Computed values

Crystal; Symmetry; System; Theory; Remark; Result
triclinic KHSeO3; P-1; chlorine on the oxygen site (ClO) (next to 1 H and 1 Se), substitution level 1/12; LDA; -; "net spin moment of the cell 1 μB; largest spin moment on one atom 0.117 μB"
tetragonal MoCu(101) surface; P4/mmm; 8.7 Å thick film; SCAN+rVV10; -; density of states within about 0.2 eV of the Fermi level 0.709 states/eV per atom
cubic CeNiBi; F-43m; -; PBEsol; -; largest spin moment on one atom 0.731 μB
wurtzite MgSe; -; antimony on the selenium site (SbSe), substitution level 1/24; r2SCAN; -; "net spin moment of the cell 1 μB; largest spin moment on one atom 0.349 μB"
monoclinic InGeTe3; P2_1/m; -; PBEsol; without LO-TO splitting; highest zone-center phonon 185 cm-1
monoclinic Sr2AuAsO6; C2/m; -; r2SCAN; -; formation energy -1.93 eV/atom
SrCaSn2O6; Pmn21; Na substituting for Ca, 1 in 4; PBEsol; doubtful; "net spin moment of the cell 0.193 μB; largest spin moment on one atom 0.014 μB"
MnFe2PtNi2; P4mm; neutral Fe-on-Mn antisite, 54-atom cell, from the pure elements; PBEsol; not the ground state; formation energy -0.14 eV
triclinic ordered Hf0.4Zr0.6Se2; P-1; -; r2SCAN+D3(BJ); -; "lattice constant a 3.777 Å; lattice constant b 9.029 Å; lattice constant c 11.72 Å"
AuIn8; I4/mmm; (100) surface, 9.8 Å film; HSE06; doubtful; work function 3.82 eV
Ag2WSe4; -; vanadium on the tungsten site in a sheet, substitution level 1/4; N12-SX; -; work function 5.43 eV
rhombohedral Ga4AlN2As3; R3m; -; PBEsol; -; lowest optical phonon at the zone centre (negative if imaginary) 44.05 cm⁻¹
tetragonal Hf4MnFe3; P4/mmm; -; r2SCAN; -; magnetic moment 0.05 μB/atom
cubic Cs2TlTiCl6; Fm-3m; zirconium on the titanium site (ZrTi), substitution level 1/4; r2SCAN; -; "lattice constant a 11.03 Å; mean distance from the doped site to its 6 nearest neighbours 2.463 Å; change in volume per atom 2.917 %"
orthorhombic YTaN2; Pnma; titanium on the yttrium site (TiY), substitution level 1/8; PBEsol; -; density of states within about 0.4 eV of the Fermi level 0.265 states/eV per atom
SrPd2Bi; Pna21; -; PET-OMAD-S (machine-learned potential); -; bulk modulus 74 GPa